Calculated properties

zinc-blende BP (space group F-43m), self-trapped hole / r²SCAN (remark: no self-trapped carrier was found) / energy gain of the trapped state over the delocalized state 0.00 eV
Heusler InZrAu2, (110) surface, InZrAu2 termination above InZrAu2 / r²SCAN / vertical relaxation of surface gold (negative towards the centre of the slab) 0.04 Å / vertical relaxation of surface zirconium (negative towards the centre of the slab) -0.18 Å / vertical relaxation of surface indium (negative towards the centre of the slab) 0.23 Å
rock-salt MgO, V_Mg-mediated Sc_Mg diffusion, singly negative / HSE (remark: this method missed its lab check) / energy barrier for migration in three dimensions 2.93 eV
GeSe2 (space group Fdd2), Br substitutional on Se (Br_Se), Wyckoff site 16b, x = 0.09, y = 0.23, z = 0.09, growth conditions minimizing the defect formation energy / r²SCAN+rVV10 with HSE06 band edges / charge-state +1 formation energy (EF at the VB maximum) -0.18 eV / charge-state 0 formation energy (EF at the VB maximum) 1.12 eV / charge-state -1 formation energy (EF at the VB maximum) 2.61 eV
C15 Cr2Nb, (100) surface, a half-occupied layer of Cr termination above Nb / r²SCAN / electron work function 4.19 eV
SrMg2Sb1.476As0.524 (space group P-3m1), random mixed crystal / HSE / bandgap calculated with spin–orbit coupling (SOC) 1.40 eV / lowest direct bandgap Eg^dir at the computed k-points 2.27 eV / theoretical band gap bowing parameter 0.19 eV
β-Ga2O3, Co substitutional on Ga (Co_Ga), on the 4i (0.34, 0, 0.19) site / r²SCAN with HSE06 band edges / unpaired-spin count for q = +1 1 / unpaired-spin count for q = 0 0.00 / unpaired-spin count for q = -1 3
ordered InAs0.25P0.75 (space group Amm2), In vacancy (V_In), Wyck. 2a, frac. coords. 0 0 0, most defect-favoring growth limit / r²SCAN+rVV10 with HSE06 band edges (remark: further charges may be stable) / formation energy for EF in the middle of the band gap 2.34 eV
ScNi2Al intermetallic (space group Fm-3m), (100) surface, 2 Ni termination above ScAl and, on the other side, ScAl termination above 2 Ni / r²SCAN / averaged surface energy E_surf 2.13 J/m2 / mean surface stress (fxx + fyy)/2 (tension positive) 2.4 N/m
IrSiSe (space group P21/c), (100) surface, Se termination above Ir, from the bulk band edges / HSE / CBM depth below vacuum 4.17 eV
CsNaTe (space group P4/nmm), Ba on Cs's site / HSE / (+/0) CTL above the VBM 2.84 eV / (+/0) CTL below the CBM 0.06 eV
Bi2NiMnO6 (bismuth nickel manganese oxide) (space group P21/c), (001) surface, BiO termination above O / r²SCAN+U / site-projected magnetic moment of the outermost Ni atoms 1.63 Bohr magnetons / site-projected magnetic moment of the outermost Mn atoms 2.64 Bohr magnetons
ordered Mg0.5Zn0.5Se (space group Cm) / r²SCAN+rVV10 / cell volume per atom 24.2 Å^3/atom
tetragonal LaOF (space group P4/nmm), (100) surface, ending in half a plane of LaOF over LaOF / r²SCAN / vertical relaxation of surface oxygen (negative towards the centre of the slab) -0.11 Å / vertical relaxation of surface lanthanum (negative towards the centre of the slab) -0.21 Å / vertical relaxation of surface fluorine (negative towards the centre of the slab) -0.10 Å
TiNiSb (space group F-43m), neutral Ti vacancy, Ti-rich / r²SCAN / formation energy of the unrelaxed defect -0.09 eV / ΔM_net 0.6 Bohr magnetons
PrSbTe (space group P4/nmm), (100) surface, PrSbTe termination above PrSbTe / r²SCAN+rVV10 / electron work function 4.35 eV